Formula, Symmetry, Theory, Energy of mixing from Sr2OI2 and Sr2OBr2 in the Ibam structure [meV/atom]
Sr2OIBr, Ima2, WC, 9.859